4L WS2 (AbA-CaC-BcB-CbC), stacking order: bottom → top, anions: uppercase
functional: optB86b-vdW
remark: not checked against measurements
computed VBM–CBM gap: 1.1 eV

monolayer of NbOBr2 isostructural with NbOI2, biaxial strain: +4%, starting geometry for relaxation: polar
functional: PBEsol with spin-orbit coupling
remark: not checked against measurements
computed VBM–CBM gap: 1.0 eV

polar orthorhombic (Pca21) HfO2 with Al on 3.12% of the cation sites and Ta on 3.12% of the cation sites, stress-free, one quasi-random Hf30AlTaO64 cell
functional: HSE06
remark: not checked against measurements
computed VBM–CBM gap (counting any defect levels): 5.4 eV

parallel heterobilayer of SnS2 on GaS with AbbA CaB stacking, site order bottom to top, uppercase = anion, coherently strained layers
functional: HSE06 on r2SCAN+rVV10 geometries
remark: not checked against measurements
computed VBM–CBM gap: 1.7 eV

rock salt Ga0.75Sc0.25N with compensating vacancies on 4.17% of the cation sites and compensating vacancies on 4.17% of the N sites, stress-free, one quasi-random Ga34Sc12N46 cell
functional: HSE06 on r2SCAN+rVV10 geometries
remark: this method missed its lab check
computed VBM–CBM gap (counting any defect levels): 2.6 eV

Al/Ta co-doped tetragonal ZrO2 (P42/nmc) with 6.25% Al and 6.25% Ta on the cation sites, fully relaxed Zr28Al2Ta2O64 supercell, one special quasi-random structure
functional: HSE06
remark: not checked against measurements; the tetragonal cell is distorted, and is tetragonal only on average
computed VBM–CBM gap (counting any defect levels): 5.5 eV

polar orthorhombic (Pca21) ZrO2 with 12.5% Ce on the cation sites, the dopants filling adjacent cation planes in turn, normal to the a axis, supercell of Zr28Ce4O64, σij = 0 for all components
functional: r²SCAN
remark: not checked against measurements
computed VBM–CBM gap (counting any defect levels): 2.2 eV

polar o-ZrO2 with 3.12% of the cations replaced by C, zero stress, single Zr31CO64 SQS, lowest-energy unconstrained switching path found, 32 f.u. reversed
functional: HSE06 on r2SCAN+rVV10 geometries
computed VBM–CBM gap (at the transition state): 5.5 eV